DFT results

CuPtO2 [Pmmm]
functional: r2SCAN+U
volume: 11.9 Å³/atom

Ga2GeSe [I-42d]
functional: HSEsol
calculated band gap: 1.23 eV

GeAs2Te2 [R-3m]
functional: r2SCAN+rVV10
density: 6.23 g/cm³
energy above competing phases: 100 meV/atom
cohesive energy: 2.96 eV/atom
states at Fermi level: 0.57 per eV per atom

KGaTe2 [C2]
functional: r2SCAN+rVV10
volume: 35.0 Å³/atom

SrLaTiN3 [C2/c]
functional: HSEsol
formation energy: -1.55 eV/atom

BeAl2Se4 [I-4], bands: hse06, direction: fastest, kelvin: 300, field: 100, length: 50
functional: ensemble Monte Carlo (on r2SCAN's valleys corrected by HSE06)
electron mobility along the field by Monte Carlo: 290 cm²/(V s)

Tm5AsS5 [C2/m]
functional: r2SCAN, from the Fermi surface
mean plasma frequency: 4.05 eV

LuAlO3 [Pnma], temperature: 300
functional: r2SCAN
lattice thermal conductivity along c at 300 K by the Boltzmann equation in r2SCAN: 11.56 W/(m K)
experiment: thermal conductivity = 11 W/(m K) (perovskite, single crystal, 298 K, undoped, approximate average of literature data)

Mg3SiN [Pm-3m], (221) surface
functional: PBEsol
surface energy: 1.06 J/m2

SnMoO4 [Pnna]
functional: r2SCAN
bulk modulus: 66 GPa

rhombohedral LaAlO3 [R-3c], (01-18) surface
functional: r2SCAN
surface energy: 1.59 J/m2

ordered BiTe0.5Se0.5 [R-3m]
functional: G₀W₀@r2SCAN
lifetime of electrons at 2 eV by G0W0: 4.7 fs
inelastic mean free path of electrons at 2 eV by G0W0: 5.7 nm
inelastic mean free path of electrons at 5 eV by G0W0: 2.7 nm
lifetime of holes at 2 eV by G0W0: 15.4 fs
inelastic mean free path of holes at 2 eV by G0W0: 10.1 nm

TlMoS2 [P63/mmc]
functional: rev-vdW-DF2
formation energy: -0.66 eV/atom

LiCdBSe3 [Cc]
functional: r2SCAN+rVV10
density: 4.69 g/cm³
energy above competing phases: 48 meV/atom
cohesive energy: 3.52 eV/atom

KTlSc4Te8 [C2/m]
functional: PBEsol
formation energy: -1.00 eV/atom

HfVO3 [R3c], temperature: 300
functional: Boltzmann equation in r2SCAN+U
mean width of the phonons, as a share of their frequency, at 300 K by the Boltzmann equation in r2SCAN+U: 1.20 %
share of the lattice thermal conductivity that is tunnelling between modes at 300 K by the Boltzmann equation in r2SCAN+U: 1.00 %

Ir2As [Fm-3m]
functional: r2SCAN
magnetic moment: 0.00 μB/atom

Zn3Be11S13 [P1]
functional: r2SCAN
magnetic moment: 0.00 μB/atom

BaPbSn2O6 [R3]
functional: an optimally tuned hybrid (PBE-based)
tuned share of exact exchange at short range: 22.5 %
spread of the Wannier function that it's tuned on: 1.17 Å²

Ta3Cu [Pm-3n], (111) surface
functional: r2SCAN
surface energy: 2.33 J/m2

ScHf7B8C4 [R3m]
functional: r2SCAN
calculated band gap: 0.00 eV

ordered W1.5Mo0.5ReC3 [P-6]
functional: r2SCAN
bulk modulus: 410 GPa

ScGaO3 [R3c]
functional: G0W0 with spin-orbit coupling
calculated band gap: 6.23 eV

hexagonal GaP, temperature: 300
functional: HSE06
lattice thermal conductivity along c at 300 K by the Boltzmann equation in HSE06: 109.38 W/(m K)
experiment: GaP (F-43m): thermal conductivity = 79 W/(m K)

2H-CuScO2 [P63/mmc], temperature: 300
functional: r2SCAN
lattice thermal conductivity along c at 300 K by the Boltzmann equation in r2SCAN: 31.72 W/(m K)

ThRhSn [P-62m]
functional: r2SCAN+rVV10
highest plasma frequency of any direction: 2.93 eV
difference between the highest and the lowest plasma frequency: 1.28 eV

Ta6InSb [Pm-3], (110) surface
functional: r2SCAN
surface energy: 2.15 J/m2

ordered TiGe0.25Si0.75 [P21/m]
functional: r2SCAN
density: 4.81 g/cm³
energy above competing phases: 14 meV/atom
cohesive energy: 5.33 eV/atom
states at Fermi level: 0.23 per eV per atom

ordered Hg0.5Cd0.5AsP [P41], temperature: 300
functional: r2SCAN
lattice thermal conductivity in its best direction at 300 K by the Boltzmann equation in r2SCAN: 1.33 W/(m K)
mean lattice thermal conductivity with one isotope of each element at 300 K by the Boltzmann equation in r2SCAN: 1.32 W/(m K)
share of the heat-carrying phonons' scattering that is by four-phonon collisions at 300 K by the Boltzmann equation in r2SCAN: 14.8 %
free path beyond which half of the heat is carried at 300 K by the Boltzmann equation in r2SCAN: 144.5 nm
lattice thermal conductivity along a at 300 K by the Boltzmann equation in r2SCAN: 1.33 W/(m K)
lattice thermal conductivity along b at 300 K by the Boltzmann equation in r2SCAN: 1.33 W/(m K)

Ca2Th3BAs3 [P63/mcm]
functional: r2SCAN
bulk modulus: 72 GPa

Ca2H2Te [I4/mmm], (001) surface
functional: r2SCAN
surface energy: 0.57 J/m2

TiMo4N3 [Cccm]
functional: LDA
density: 8.97 g/cm³
energy above competing phases: 50 meV/atom
states at Fermi level: 0.52 per eV per atom